{"formula": "MgBe7O8", "sg": "P3m1, #156", "xc": "DFT-r2SCAN", "B_0 [GPa]": 203}
{"formula": "CsNaBi", "sg": "I4/mmm, #139", "xc": "DFT-r2SCAN", "B_0 [GPa]": 13}
{"formula": "MgGa11Nb3O24", "sg": "Cm, #8", "xc": "DFT-r2SCAN", "B_0 [GPa]": 163}
{"formula": "Ba4Re6O19", "sg": "I23, #197", "xc": "DFT-r2SCAN", "B_0 [GPa]": 135}
{"formula": "TiNb2MoB4C2", "sg": "R3m, #160", "xc": "DFT-PBEsol", "B_0 [GPa]": 301}
{"formula": "Nb2B2C", "sg": "R-3m, #166", "xc": "DFT-r2SCAN", "B_0 [GPa]": 302}
{"formula": "Cu6AlTa7O22", "sg": "R-3", "xc": "r²SCAN+U", "B_0 [GPa]": 215}
{"formula": "CuCdSi3Sb5", "sg": "P1, #1", "xc": "r²SCAN+rVV10", "B_0 [GPa]": 60}